First-principles data

Calculations on ordered Mg₀.₅Cd₀.₅GeP₂ [I4̄, #82] with G0W0@r2SCAN (with r2SCAN's spin-orbit coupling added) yield a calculated smallest direct gap from G0W0 with spin-orbit coupling of 2.28 eV and a calculated G0W0+SOC direct–fundamental gap difference of 0.04 eV.
With G0W0@r2SCAN, we obtain for AlN a calculated smallest direct gap from G0W0 with spin-orbit coupling of 6.40 eV and a calculated G0W0+SOC direct–fundamental gap difference of 0.00 eV.
With G0W0@r2SCAN (with r2SCAN's spin-orbit coupling added), we obtain for TaO₅P [P4/n, #85] a calculated smallest direct gap from G0W0 with spin-orbit coupling of 6.83 eV and a calculated G0W0+SOC direct–fundamental gap difference of 0.49 eV.
With G0W0@r2SCAN (with r2SCAN's spin-orbit coupling added), we obtain for SrReN3 [C2/c] a calculated smallest direct gap from G0W0 with spin-orbit coupling of 3.34 eV and a calculated G0W0+SOC direct–fundamental gap difference of 0.06 eV.
With G0W0@r2SCAN (with r2SCAN's spin-orbit coupling added), we obtain for Al₂GaAs₃ [Cc, #9] a calculated smallest direct gap from G0W0 with spin-orbit coupling of 2.51 eV and a calculated G0W0+SOC direct–fundamental gap difference of 0.22 eV.
Calculations on Mg4Se3S [R3m] with G0W0@r2SCAN (with r2SCAN's spin-orbit coupling added) yield a calculated smallest direct gap from G0W0 with spin-orbit coupling of 4.58 eV and a calculated G0W0+SOC direct–fundamental gap difference of 0.00 eV.
Calculations on CaO3 [Aea2] with G0W0@r2SCAN yield a calculated smallest direct gap from G0W0 with spin-orbit coupling of 6.03 eV and a calculated G0W0+SOC direct–fundamental gap difference of 0.00 eV.
With G0W0@r2SCAN (with r2SCAN's spin-orbit coupling added), we obtain for ordered CdSe₀.₂S₀.₈ [R3m, #160] a calculated smallest direct gap from G0W0 with spin-orbit coupling of 1.89 eV and a calculated G0W0+SOC direct–fundamental gap difference of 0.00 eV.